Calculated properties

Re5Sc (space group C2/m, No. 12) by HISS => theoretical band gap 0.00 eV
Na2BrI (space group Imma) by DFT-r2SCAN => shear modulus (Hill average) 11.50 GPa, Young's modulus (Hill average) 28.79 GPa, Poisson's ratio (Hill average) 0.252, longitudinal speed of sound in a polycrystal 3.158 km/s, transverse speed of sound in a polycrystal 1.818 km/s
Cu3NiPdSc (space group R3m, No. 160) by DFT-PBEsol => density of states within about 0.2 eV of the Fermi level 0.422 states/eV per atom
C2Hf5P2Zr (space group Amm2, No. 38), (100) in-plane biaxial strain of +1.5% by PET-OMat-S (machine-learned potential) => volume 16.4 Å³ per atom
F6FeMn (space group R-3, No. 148) by DFT-r2SCAN (remark: not the ground state) => volume 14.2 Å³ per atom
Mn2SiV (space group P4/mmm, No. 123), +3% biaxial strain in (001), no Poisson relaxation by PBEsol+SOC => magnetic moment 0.23 μB per atom
CoGa5La3 (space group P-62m, No. 189) by MVS => density of states within about 0.2 eV of the Fermi level 0.583 states/eV per atom
P4Sn3 (space group P-43m, No. 215) by vdW-DF3-opt2 => volume 24.9 Å³ per atom
LuBiC3N6 (space group R3), +1% biaxial strain in the (0001) plane by PET-OMat-S (machine-learned potential) => energy relative to the unstrained cell 0.808 meV/atom, mean in-plane stress, positive in tension 0.766 GPa
Hg2Se4Si (space group I-42m, No. 121), at the lattice parameters of Hg2SiS4 by DFT-r2SCAN => shear modulus (Hill average) 12.19 GPa, Young's modulus (Hill average) 34.07 GPa, elastic constant C11 74.77 GPa, elastic constant C12 37.45 GPa, elastic constant C13 52.51 GPa
Lu5OSe4 (space group I4/mmm, No. 139) by SOGGA11 => density of states within about 0.2 eV of the Fermi level 0.465 states/eV per atom
LaNaO6Zr2 (space group R3, No. 146), under uniaxial strain of -2.25% in the [1-100] direction by DFT-HSE06 => theoretical smallest direct gap 5.655 eV, energy relative to the unstrained cell 4.668 meV/atom, uniaxial stress, positive in tension -4.733 GPa